Calculated properties

Calculations on Cr$_{2}$TaZrC$_{4}$ in No. 10 with PBEsol (remark: not the ground state) yield a computed band gap of 0.0 eV.
With HISS+SOC, we obtain for Nb$_{2}$Sn$_{3}$Pb in No. 43 a computed band gap of 0.0 eV.
Calculations on zincblende cadmium oxide with HSE06 yield a computed band gap of 1.0 eV. In experiments on CdO (rock-salt, Fm-3m), the band gap is 0.8 eV (298 K, indirect).
Calculations on Cu$_{2}$HgAl$_{2}$S$_{5}$ in No. 1 (Cm ordered phase, 37% dissimilar pairs) with r2SCAN (remark: doubtful: so small a gap may close between the k-points) yield a computed band gap of 0.0 eV.